Formula; Space group; System; Method; Remark; Result
SiN2; Pa-3; Co substituting for Si, 1 in 16; r²SCAN+rVV10; -; "net spin moment of the cell 1 μB; largest spin moment on one atom 0.799 μB"
Ba2TiO4; P21/c; In substituting for Ti, 1 in 4; LDA+U; -; "net spin moment of the cell 1 μB; largest spin moment on one atom 0.537 μB"
β-magnesium molybdate; -; substitutional vanadium impurity at the Mo site (site 2 of 2), 1 in 4; LDA+U+SOC; -; "net spin moment of the cell 0.998 μB; largest spin moment on one atom 0.330 μB; largest orbital moment on one atom, in size 0.008 μB"
RhCo2Ni3Al6; P4mm; Ge(Al) center (site 4 of 6), 1 in 24; BEEF-vdW; doubtful; net spin moment of the cell 2.157 μB
CaMgP2Se6; -; Mg(P) (q = 0) center in a sheet, 30-atom cell; HISS; doubtful; net spin moment of the cell 3 μB
In7GaP4As4; R3m; neutral P vacancy (site 1 of 4), 48-atom cell; r²SCAN+D3(BJ); doubtful; net spin moment of the cell 0.955 μB
Li2B4O7; I41cd; As substituting for O (site 3 of 4), 1 in 28; r2SCAN meta-GGA; -; "net spin moment of the cell 1 μB; largest spin moment on one atom 0.253 μB"
fergusonite gadolinium tantalate; C2/c; Sc(Gd) center, 1 in 4; r2SCAN meta-GGA; -; "net spin moment of the cell 21 μB; largest spin moment on one atom 6.751 μB"
ScInAlN3; P3m1; V(Al) (q = 0) center (site 1 of 2), 36-atom cell; DFT (PBEsol); doubtful: the moment doesn't fit the electron count, so bands are partly filled on this k-mesh; "net spin moment of the cell 0.745 μB; largest spin moment on one atom 0.205 μB"
zinc blende ZnSe; -; Pt(Zn) center, 1 in 16; r²SCAN+rVV10; -; "net spin moment of the cell 2 μB; largest spin moment on one atom 0.817 μB"
TlHSnF6; P1; V(Tl) (q = 0) center, 36-atom cell; r2SCAN meta-GGA; -; "net spin moment of the cell 1 μB; largest spin moment on one atom 0.461 μB"
KRhO2; R-3m; N substituting for O, 7.14% N; r2SCAN meta-GGA; -; "net spin moment of the cell 0.999 μB; largest spin moment on one atom 0.289 μB"
Y3MoO6; R-3; W substituting for Mo (site 2 of 2), 1 in 4; HSE06 hybrid DFT; doubtful: the cells may be in different spin or electronic states, so their differences needn't come from the stated change; net spin moment of the cell 6 μB
SrCuW2O8; P-1; La(Sr) center, 1 in 4; revM11; -; "net spin moment of the cell 3 μB; largest spin moment on one atom 0.748 μB"
MgNi2O4; I4_1/amd; Ga(Mg) center, 1 in 4; TASK; -; "net spin moment of the cell 9 μB; largest spin moment on one atom 1.042 μB"
beta-gallium(III) selenide; Cc; Nb(Ga) center (site 2 of 2), 1 in 12; r2SCAN meta-GGA; -; "net spin moment of the cell 2 μB; largest spin moment on one atom 1.222 μB"
CaCuPtO4; Imma; neutral Cu vacancy, 28-atom cell; DFT (PBEsol); doubtful: the moment doesn't fit the electron count, so bands are partly filled on this k-mesh; "net spin moment of the cell 1.33 μB; largest spin moment on one atom 0.457 μB"
cubic Y2O3; Ia-3; Pb substituting for Y (site 1 of 2), 1 in 16; r²SCAN+rVV10; -; "net spin moment of the cell 1 μB; largest spin moment on one atom 0.203 μB"
MgCu2-type PuAl2; -; V(Al) (q = 0) center, 24-atom cell; PBEsol+SOC; doubtful; "net spin moment of the cell 0.015 μB; largest spin moment on one atom 4.331 μB; largest orbital moment on one atom, in size 2.285 μB"
Ba3W2O9; R-3c; Zn(W) center, 1 in 4; DFT (PBEsol); -; "net spin moment of the cell 4 μB; largest spin moment on one atom 0.643 μB"
Mn3RhN; P-4m2; Ni(Rh) center, 1 in 8; HSE06 hybrid DFT; -; "net spin moment of the cell 0.205 μB; largest spin moment on one atom 3.671 μB"
Mg3Cd2HgS6; Cm; Cu substituting for Cd (site 2 of 2), 1 in 6; DD-RSH-CAM; -; "net spin moment of the cell 1 μB; largest spin moment on one atom 0.875 μB"
Ga5Al3P5As3; Pm; Ga(As) (q = 0) center (site 1 of 3), 32-atom cell; HSE06 hybrid DFT; doubtful; net spin moment of the cell 0.000 μB
niobium monoxide; Pm-3m; Er(Nb) center, 1 in 12; HSE06 hybrid DFT; -; "net spin moment of the cell 2.765 μB; largest spin moment on one atom 2.707 μB"
Ca2LaNbO6; Pc; P(O) center (site 6 of 6), 1 in 24; r²SCAN+rVV10; -; "net spin moment of the cell 1 μB; largest spin moment on one atom 0.454 μB"
ZnN6; C2; C(N) center (site 6 of 8), 2.08% C; PBEsol+D3; -; "net spin moment of the cell 1 μB; largest spin moment on one atom 0.240 μB"
ordered Hf0.25Zr0.75O2; Cm; V(Zr) (q = 0) center (site 1 of 3), 36-atom cell; GAM; -; "net spin moment of the cell 2 μB; largest spin moment on one atom 0.640 μB"
Cd2Zn3SSe4; R3m; V(Zn) (q = 0) center (site 1 of 3), 30-atom cell; DFT-LDA; doubtful; "net spin moment of the cell 0.393 μB; largest spin moment on one atom 0.091 μB"
TiSn3S7Se; R3m; neutral Se interstitial, 24-atom cell; DFT (PBEsol); doubtful; "net spin moment of the cell 0.203 μB; largest spin moment on one atom 0.049 μB"
Ba3NiO4; R-3c; Ir(Ni) center, 1 in 4; r2SCAN meta-GGA; -; net spin moment of the cell 7 μB
Cs5CuBi2; R-3m; neutral Bi-on-Cu antisite, 32-atom cell; HSE06 hybrid DFT; -; "net spin moment of the cell 2 μB; largest spin moment on one atom 0.330 μB"
Al3PAs2; I-4m2; P(i) (q = 0) center, 30-atom cell; AM05; doubtful; "net spin moment of the cell 0.402 μB; largest spin moment on one atom 0.049 μB"